Computed values

hybrid DFT (HSE06) run on Ga dangling bond (backed by three N) with added OH near the interface of SiO2 on the polar faces of GaN, interface 1 (SiO2 on Ga-polar GaN(0001)), 0.7 Å into the GaN (remark: one site in one model; a metastable level; a lower structure may be missing; the defect moves or rebonds away from this site; this method missed its lab check) finished: (+2/+1) charge transition level above the VBM of GaN = 2.58 eV
TASK run on interstitial hydrogen close to the interface between Al2O3 and GaN(0001), interface 1: amorphous Al2O3 on the (0001) Ga-terminated face of GaN, site 5.1 Å into the Al2O3, bonded to 1 O at q = +1, to 1 Al at q = -1 (remark: one site in one model; one charge is only metastable; includes a wider rearrangement of the stack; the H stays a proton, with its electrons on the stack's own atoms; the same calculation in HSE06 missed its lab check) finished: (+1/0) charge transition level above the VBM of GaN = 4.65 eV